With LAK on r2SCAN geometries, we obtain for an O atom (bonded to 1 In, 2 Ga and 1 Zn; to 1 In and 2 Ga without the defect; 2.90 Å from the defect) at interstitial H (charge -1; as H on metal; nearest metals In at 2.1 Å, In at 2.1 Å, Zn at 2.7 Å, Ga at 2.7 Å and In at 2.7 Å) in InGaZnO4 in the amorphous state (remark: such values missed their lab check; a learned potential made the glass; usually not the lowest form at this charge; the sign means little, as η is near 1) a NQCC C_Q for ¹⁷O of -3.70 MHz.